| Crystal | Symmetry | Case | Functional | Remark | Result |
|---|---|---|---|---|---|
| La2Pt4AlSi3 | C222 | neutral Si interstitial, 30-atom cell | HISS | - | density of electronic states g(E) within roughly 0.4 eV on either side of the Fermi level 0.333 states/eV per atom |
| cubic Co₇Hf₄Ge₆ | Im3̄m | Hf-site W, sublattice concentration 1/8 | HISS | - | spin polarization near the Fermi level 72.28 %; net spin magnetic moment per cell 16.04 μB; highest spin moment of any atom 1.489 μB |
| rhombohedral ZnCdMg₂Te₄ | R3m | - | MACE-MPA-0 (machine-learned potential) | without LO-TO splitting | ω_max(Γ) 254 cm^-1 |
| tetragonal Pd₂Y₃ | P4/mbm | (100) facet, slab thickness = 7.7 Å | r2SCAN | - | average nearest-neighbour interatomic distance 2.807 Å; slab thickness between the outermost nuclei 6.277 Å; minimum interatomic distance 2.759 Å |
| triclinic SnAg₂BaTeS₂Se | P1 | - | PBEsol | - | average nearest-neighbor distance around Te (CN = 2) 2.720 Å |
| orthorhombic B₅PAs₂Sb₂ | Imm2 | (010) facet, slab thickness = 6.9 Å | PBEsol | - | calculated VBM–CBM gap 0.00 eV |
| TaWIr6 | P4/mmm | neutral Ir-on-Ta antisite, 32-atom cell | PBEsol | - | density of electronic states g(E) within roughly 0.4 eV on either side of the Fermi level 0.572 states/eV per atom |
| tetragonal PbZnS₂ | P4/mmm | - | HSE06 | - | calculated VBM–CBM gap 0.00 eV |
| monoclinic AlAg₃ | C2/c | neutral Ag vacancy defect (next to 9 Ag and 3 Al), 32-site supercell | r2SCAN | - | density of electronic states g(E) within roughly 0.4 eV on either side of the Fermi level 0.285 states/eV per atom |
| SrTiF6 | R-3m | - | PBEsol | - | mean atomic volume 12.9 Å³ per atom |
| monoclinic Sn₃Pb₃Se₂Te₄ | C2/m | - | r2SCAN | - | ΔH_f -0.42 eV atom⁻¹ |
| orthorhombic In₂IrO₆ | Pnnm | - | HISS | doubtful: the run may have ended in a false, metastable or unconverged electronic or spin state | density of electronic states g(E) within roughly 0.4 eV on either side of the Fermi level 0.166 states/eV per atom |